Calculated properties

LAK on r2SCAN geometries run on amorphous Ga2O3, Ga atom (bonded to 5 O; 2.81 Å from the defect) at interstitial H (charge -1; as H on metal; nearest metals Ga at 1.6 Å, Ga at 1.9 Å, Ga at 2.8 Å, Ga at 2.9 Å and Ga at 2.9 Å) (remark: such values missed their lab check; a learned potential made the glass; usually not the lowest form at this charge) finished: C_Q (e²qQ/h) of ⁷¹Ga = 12.4 MHz
HSE06 on r2SCAN geometries run on a-In–Ga–Zn–O with cation ratio In:Ga:Zn = 2:2:1, Ga atom (bonded to 4 O; 2.84 Å from the defect) at interstitial H (charge -1; as H on metal; nearest metals Ga at 1.8 Å, In at 1.9 Å, Ga at 2.8 Å, In at 3.1 Å and In at 3.3 Å) (remark: such values missed their lab check; a learned potential made the glass; usually not the lowest form at this charge) finished: C_Q (e²qQ/h) of ⁷¹Ga = -19.9 MHz
r2SCAN meta-GGA run on amorphous InGaZnO4 (cooled at 3 K/ps), Ga atom (bonded to 4 O; 3.60 Å from the defect) at an O vacancy holding one H (charge +1; as H on metal; the missing O was bonded to 3 In; nearest metals In at 2.1 Å, In at 2.1 Å, In at 2.2 Å, Zn at 2.9 Å and Ga at 3.4 Å) (remark: such values missed their lab check; a learned potential made the glass) finished: C_Q (e²qQ/h) of ⁷¹Ga = 11.7 MHz, quadrupolar asymmetry parameter ηQ = 0.66
r2SCAN meta-GGA run on amorphous In-Ga oxide (In:Ga = 1:1), Ga atom (bonded to 4 O at 1.82 to 1.87 Å) (the highest in coupling of 3 such), defect-free, quenched sample 4 (remark: such values missed their lab check; a learned potential made the glass) finished: C_Q (e²qQ/h) of ⁷¹Ga = 18.4 MHz, quadrupolar asymmetry parameter ηQ = 0.47
HSE06 on r2SCAN geometries run on amorphous In-Ga-Zn oxide (In:Ga:Zn = 1:3:2), Ga atom (bonded to 4 O at 1.82 to 1.92 Å), defect-free, quenched sample 1 (remark: such values missed their lab check; a learned potential made the glass) finished: C_Q (e²qQ/h) of ⁷¹Ga = -16.3 MHz